Computed values

With optB88-vdW//r²SCAN+rVV10, we obtain for the reaction [C6H6N]* + HfCp2Me2 → Me* + [C6H6N]Hf(C5H5)2Me* (HfCp2Me2 = bis(cyclopentadienyl)dimethylhafnium) at a full inhibitor layer of aniline (bound by aniline → C6H6N* + ½ H2; 2.7 per nm²) on bare W(110) (1.48 nm² cell) (remark: not checked against measurements; from a constrained structure, not a true saddle) a TS energy relative to separated reactants of -0.63 eV.